Computed values

Formula	Space group	System	Functional	Remark	Result
trigonal HfAsI	#156	neutral iodine-site vacancy, -1% biaxial strain in the (0001) plane of the ordered structure, 27-atom supercell, referenced to the pure elements	PBE+D3(BJ)	doubtful	ΔEf 3.43 eV
trigonal ordered WS0.5Se1.5	#156	neutral selenium-site vacancy (site 1 of 3), 24-atom host supercell	PBE+D3(BJ)	-	avg. 1NN radial relaxation around the defect (+ outward, − inward) -0.076 Å; maximum displacement of a host atom from its unrelaxed position 0.095 Å
monoclinic Mg2ZnCl6	#12	2D sheet, layer count 2	PBE+D3(BJ)	-	electron affinity 3.19 eV
tetragonal Na4MgAu	#97	neutral gold-site vacancy, 24-atom host supercell	PBE	-	DOS near EF (about ±0.4 eV) 0.397 states/eV per atom
orthorhombic ordered Ni2Ge0.5Si0.5 (100) surface	#31	d_slab = 7.5 Å	PBEsol	-	γ_surf 2.00 J/m^2
orthorhombic platinum silicide (100) surface	#62	d_slab = 8.4 Å	PBEsol	-	γ_surf 1.77 J/m^2
Heusler TiCo2Sn	Fm-3m	-	PBEsol	doubtful	DOS near EF (about ±0.2 eV) 0.412 states/eV per atom
rhombohedral PbAl2SnO6	#146	neutral aluminum-site vacancy (site 2 of 2), 40-atom host supercell	PBE	-	avg. 1NN radial relaxation around the defect (+ outward, − inward) 0.232 Å; maximum displacement of a host atom from its unrelaxed position 0.375 Å
trigonal ordered InSe0.5S0.5	#164	2D sheet, 1 ML	PBE+D3(BJ)	-	formation energy per atom -0.48 eV per atom
rhombohedral Hf3Nb2C5	#166	-	r²SCAN+D3(BJ)-ATM	doubtful: it includes the strain energy of another functional's geometry	formation energy per atom -0.99 eV per atom
rhombohedral HfSiC2	#160	-	PET-OMAD-S (machine-learned potential)	doubtful: the cell is unstable against strain in DFT	B0 166 GPa
tetragonal Ti2WAl9	#123	gallium-on-aluminum substitution (site 3 of 4), sublattice concentration 1/18	PBEsol	-	substitution energy -0.03 eV
trigonal BeZnO2	#156	lithium-on-zinc substitution, sublattice concentration 1/9	PBEsol	doubtful: it includes the strain energy of another functional's geometry	substitution energy 0.19 eV
rock-salt SnSe	Fm-3m	(001) surface, 8.9 Å film	SevenNet-l3i5 (machine-learned potential)	-	γ_surf 0.21 J/m^2
rhombohedral ordered In1.5Ga0.5O3	#146	tin-on-indium substitution (site 3 of 3), sublattice concentration 1/12	PBEsol	-	substitution energy 0.52 eV
trigonal Ba2Sr3Ta2Nb2O15	#156	-	PBEsol	-	crystal density 6.777 g/cm³; mean nearest-neighbour distance 2.063 Å; unit-cell parameter a 5.694 Å; c-axis length 11.57 Å; average distance from Ba to its 12 nearest neighbors 2.857 Å; average distance from Sr to its 12 nearest neighbors 2.855 Å
ZnCr2O4	I41/amd	neutral Cr vacancy, 28-atom cell	r2SCAN	-	net spin magnetisation per cell 2 μB; largest local magnetic moment (spin contribution) 2.409 μB
W3Te2Se4	-	2D sheet	r2SCAN	-	in-plane ⟨Y2D⟩ 110.8 N/m
monoclinic ordered Ga0.8Al0.2P	#8	neutral native phosphorus interstitial, 30-atom host supercell	PBE	-	net spin magnetisation per cell 1 μB; largest local magnetic moment (spin contribution) 0.146 μB
tetragonal LaGdPt2Bi2	#115	-	HSE06	-	theoretical VBM–CBM gap 0.00 eV
tetragonal WMoC	#119	neutral tungsten-site vacancy, 30-atom host supercell	PBE	-	DOS near EF (about ±0.4 eV) 0.499 states/eV per atom
rhombohedral ordered Ga0.6Al0.4As	#160	-	PBE	-	unit-cell parameter a 4.062 Å; c-axis length 49.67 Å; crystal density 4.475 g/cm³; mean nearest-neighbour distance 2.484 Å; shortest interatomic distance 2.480 Å
tetragonal Pb4SnSe5 (100) surface	#139	d_slab = 4.3 Å	LDA	-	valence band maximum below the vacuum level 4.88 eV
trigonal ordered InAs0.5Sb0.5	#156	neutral antimony-site vacancy, biaxially strained by +1% in the (0001) plane, cell of 36 atoms	PBE	-	avg. 1NN radial relaxation around the defect (+ outward, − inward) -0.242 Å; maximum displacement of a host atom from its unrelaxed position 0.598 Å